Al6FeGa2 (space group No. 139) by r²SCAN -> mean energy of a set of vacancies 0.26 eV